Simulation summary

With B2GP-PLYP-D3(BJ)//ωB97X-D3(BJ), we obtain for the gas-phase dissociative ionization e⁻ + GeCl3(OSiH3) → GeCl2(OSiH3) + Cl⁺ + 2 e⁻ (remark: not checked against measurements) a thermochemical threshold energy at 0 K of 16.75 eV.
Calculations on the gas-phase dissociative ionization e⁻ + NHEt → NEt⁺ (rearranged) + H + 2 e⁻ (parent molecule: ethylaminyl radical) with CCSD(T)//ωB97X-D3(BJ) (remark: not checked against measurements) yield a thermochemical threshold energy at 0 K of 10.58 eV.
Calculations on the gas-phase dissociative ionization e⁻ + BMe2(OSiH3) → BMe2⁺ + SiH3O + 2 e⁻ with B2GP-PLYP-D3(BJ)//ωB97X-D3(BJ) (remark: not checked against measurements) yield a thermochemical threshold energy at 0 K of 12.42 eV.
Calculations on the gas-phase dissociative electron attachment e⁻ + CH2C≡CH → CHCCH + H⁻ (parent molecule: propargyl radical) with PBE0-D3(BJ)//ωB97X-D3(BJ) (remark: not checked against measurements) yield a thermochemical threshold energy at 0 K of 3.37 eV.
With PBE0-D3(BJ)//ωB97X-D3(BJ), we obtain for the fragmentation of gaseous S(OH)2 into S(OH) and OH⁻ upon electron capture (remark: not checked against measurements) a thermochemical threshold energy at 0 K of 1.49 eV.
Calculations on the gas-phase dissociative electron attachment e⁻ + SiOF2 → SiF2 + O⁻ with CCSD(T)//ωB97X-D3(BJ) (remark: not checked against measurements) yield a thermochemical threshold energy at 0 K of 3.84 eV.
Calculations on gas-phase dissociative attachment (e + W(CO)2(NO) → NO + W(CO)2⁻) with PBE0-D3(BJ)//ωB97X-D3(BJ) (remark: not checked against measurements) yield a thermochemical threshold energy at 0 K of 1.75 eV.
With PBE0-D3(BJ)//ωB97X-D3(BJ), we obtain for the gas-phase dissociative ionization e⁻ + ZrCpCl → ZrCl⁺ + Cp + 2 e⁻ (remark: not checked against measurements) a thermochemical threshold energy at 0 K of 11.53 eV.
Calculations on the gas-phase dissociative electron attachment e⁻ + BH(NEtMe) → BH⁻ + NEtMe with r²SCAN-D4//ωB97X-D3(BJ) (remark: not checked against measurements) yield a thermochemical threshold energy at 0 K of 4.38 eV.
Calculations on the gas-phase dissociative ionization e⁻ + Nb(NMe2)5 → Nb(NMe2)4 + NMe2⁺ + 2 e⁻ with B2GP-PLYP-D3(BJ)//ωB97X-D3(BJ) (remark: not checked against measurements; a ground state's spin is unsure; the ion is taken intact, though it has a lower isomer) yield a thermochemical threshold energy at 0 K of 11.16 eV.
With PBE0-D3(BJ)//ωB97X-D3(BJ), we obtain for the gas-phase ion-pair formation e⁻ + TiMeCl3 → TiMeCl2⁺ + Cl⁻ + e⁻ (remark: not checked against measurements) a thermochemical threshold energy at 0 K of 8.88 eV.
Calculations on the dissociative attachment process e + SbH2Cl → Cl⁻ + SbH2 in the gas phase with PBE0-D3(BJ)//ωB97X-D3(BJ) (remark: not checked against measurements) yield a thermochemical threshold energy at 0 K of -0.31 eV.
Calculations on NbH⁻ formation by electron attachment to gas-phase Nb(O)H with loss of a neutral oxygen atom with r²SCAN-D4//ωB97X-D3(BJ) (remark: not checked against measurements; a ground state's spin is unsure) yield a thermochemical threshold energy at 0 K of 7.07 eV.
Calculations on the gas-phase dissociative electron attachment e⁻ + AlH2(nBu) → AlH2⁻ + nBu with ωB97M-V//ωB97X-D3(BJ) (remark: not checked against measurements) yield a thermochemical threshold energy at 0 K of 2.31 eV.
Calculations on e + ScI → Sc+ + I- + e (ion-pair production, gas phase) with PBE0-D3(BJ)//ωB97X-D3(BJ) (remark: not checked against measurements; a ground state's spin is unsure) yield a thermochemical threshold energy at 0 K of 6.68 eV.
With B2GP-PLYP-D3(BJ)//ωB97X-D3(BJ), we obtain for the gas-phase dissociative electron attachment e⁻ + (SiF3)2O → SiF3O + SiF3⁻ (parent molecule: hexafluorodisiloxane) (remark: not checked against measurements) a thermochemical threshold energy at 0 K of 4.13 eV.
With PBE0-D3(BJ)//ωB97X-D3(BJ), we obtain for the reaction Ru(CO)3(OH2)(g) + e⁻ → Ru(CO)2(OH2)⁻(g) + CO⁺(g) + e⁻ (remark: not checked against measurements) a thermochemical threshold energy at 0 K of 14.85 eV.
Calculations on the gas-phase dissociative ionization e⁻ + TeH(NHMe) → TeH⁺ + NHMe + 2 e⁻ with PBE0-D3(BJ)//ωB97X-D3(BJ) (remark: not checked against measurements) yield a thermochemical threshold energy at 0 K of 10.88 eV.
With r²SCAN-D4//ωB97X-D3(BJ), we obtain for dissociative electron ionisation of isolated CHF2CH2 (products: CHF2, CH2⁺, 2 e⁻) (parent molecule: 2,2-difluoroethyl radical) (remark: not checked against measurements) a thermochemical threshold energy at 0 K of 14.76 eV.
With B2GP-PLYP-D3(BJ)//ωB97X-D3(BJ), we obtain for dissociative electron attachment to gas-phase Pd(OAc)2 yielding rearranged Pd(OAc)⁻ and OAc (remark: not checked against measurements) a thermochemical threshold energy at 0 K of 1.88 eV.
With r²SCAN-D4//ωB97X-D3(BJ), we obtain for the gas-phase dissociative electron attachment e⁻ + TaEt → Ta + C2H5⁻ (remark: not checked against measurements; an atom's spin-orbit lowering may be too small) a thermochemical threshold energy at 0 K of 2.75 eV.
With ωB97M-V//ωB97X-D3(BJ), we obtain for the SnF(OH)⁺ + OH⁻ channel in the electron-impact ion-pair dissociation of gas-phase SnF(OH)2 (remark: not checked against measurements) a thermochemical threshold energy at 0 K of 10.17 eV.
Calculations on the polar dissociation of an isolated SiO2 molecule to SiO⁺ and O⁻ by electron impact with PBE0-D3(BJ)//ωB97X-D3(BJ) (remark: not checked against measurements) yield a thermochemical threshold energy at 0 K of 14.33 eV.
Calculations on the gas-phase dissociative electron attachment e⁻ + Ir(acac)(C2H4) → Ir(C2H4) + acac⁻ (acac: acetylacetonato) with r²SCAN-D4//ωB97X-D3(BJ) (remark: not checked against measurements) yield a thermochemical threshold energy at 0 K of 1.12 eV.
Calculations on the gas-phase dissociative electron attachment e⁻ + RhOI2 → RhOI⁻ + I with ωB97M-V//ωB97X-D3(BJ) (remark: not checked against measurements; unsure, as CCSD(T) disagrees) yield a thermochemical threshold energy at 0 K of -1.45 eV.
With PBE0-D3(BJ)//ωB97X-D3(BJ), we obtain for the gas-phase dissociative electron attachment e⁻ + GeH2(NCMe) → GeH(NCMe)⁻ (as loosely held pieces) + H (NCMe: acetonitrile) (remark: not checked against measurements) a thermochemical threshold energy at 0 K of 1.87 eV.
Calculations on the gas-phase dissociative electron attachment e⁻ + RhMeF → RhMe⁻ + F with CCSD(T)//ωB97X-D3(BJ) (remark: not checked against measurements; spin-contaminated) yield a thermochemical threshold energy at 0 K of 2.87 eV.
Calculations on the dissociative attachment process e + ZrF4(CO) → F⁻ + ZrF3(CO) in the gas phase with r²SCAN-D4//ωB97X-D3(BJ) (remark: not checked against measurements) yield a thermochemical threshold energy at 0 K of 2.91 eV.
Calculations on the gas-phase dissociative electron attachment e⁻ + BMeI → BI⁻ + CH3 with CCSD(T)//ωB97X-D3(BJ) (remark: not checked against measurements) yield a thermochemical threshold energy at 0 K of 2.29 eV.
With r²SCAN-D4//ωB97X-D3(BJ), we obtain for the gas-phase dissociative electron attachment e⁻ + Al(MeCp)Me → AlMe + MeCp⁻ (remark: not checked against measurements) a thermochemical threshold energy at 0 K of 0.64 eV.
Calculations on the gas-phase dissociative electron attachment e⁻ + Rh(hfac)(C2H4)2 → Rh(C2H4)2 + hfac⁻ (hfac: hexafluoroacetylacetonato) with r²SCAN-D4//ωB97X-D3(BJ) (remark: not checked against measurements) yield a thermochemical threshold energy at 0 K of 0.25 eV.
Calculations on the gas-phase EI fragmentation pathway ReOF3 + e⁻ → ReF3 + O⁺ + 2e⁻ with ωB97M-V//ωB97X-D3(BJ) (remark: not checked against measurements) yield a thermochemical threshold energy at 0 K of 19.77 eV.